DFT results

Compound	Case	Method	Remark	Result
adsorbate-free W(110) surface	ordered monolayer of the thiol C8H18S (R-SH → RS* + ½ H2, R = octyl)	r2SCAN+rVV10 on rev-vdW-DF2 geometries	not checked against measurements; a small difference, which magnifies errors	reaction energy per added molecule (on going from 3.54 to 4.04 per nm², negative if favourable) -2.6 eV
clean AlN(10-10) surface	ordered monolayer of the carboxylic acid C12H22O2 (R-COOH → RCOO* + H*, R = undec-10-enyl, H* on a surface anion)	BEEF-vdW on rev-vdW-DF2 geometries	not checked against measurements; a small difference, which magnifies errors	reaction energy per added molecule (on going from 2.59 to 3.24 per nm², negative if favourable) -5.7 eV; reaction energy per added molecule (on going from 3.24 to 4.32 per nm², negative if favourable) -3.2 eV
bare rutile TiO2(110)	ordered monolayer of the carboxylic acid C12H22O2 (R-COOH → RCOO* + H*, R = undec-10-enyl, H* on a surface anion)	optB88-vdW on rev-vdW-DF2 geometries	not checked against measurements; sensitive to the slab's thickness; a small difference, which magnifies errors; at one density or more, not every molecule is bonded to the surface; at one density or more, protons moved, so the layer isn't quite the equation's product	reaction energy per added molecule (on going from 3.49 to 5.23 per nm², negative if favourable) -2.1 eV
hydroxylated α-Al2O3(0001), with 15.3 bridging OH per nm²	ordered monolayer of the silanetriol C11H24O3Si (O-H* + R-Si(OH)3 → O-Si(OH)2R* + H2O, R = undec-10-enyl)	rev-vdW-DF2	not checked against measurements; the silanes aren't cross-linked; a small difference, which magnifies errors	reaction energy per added molecule (on going from 3.41 to 5.11 per nm², negative if favourable) 0.0 eV